We ran rev-vdW-DF2 on CHNH* → CH* + NH* on Al/Ru-terminated RuAl(110) and found that its C-N bond length in the transition state (breaking bond) is 1.85 Å, its magnitude of the TS imaginary frequency with the slab atoms held fixed is 486 cm-1, its Q_ads^TS (Bader, net) is -1.42 e and its ZPE correction to E_a,fwd is -0.08 eV.

We ran rev-vdW-DF2 on the reaction CHC(C)N* → CHCC* + N* on Co/Si-terminated CoSi2(110) and found that its C-N bond length in the transition state (breaking bond) is 2.15 Å, its magnitude of the TS imaginary frequency with the slab atoms held fixed is 380 cm-1, its Q_ads^TS (Bader, net) is -3.41 e and its ZPE correction to E_a,fwd is -0.07 eV.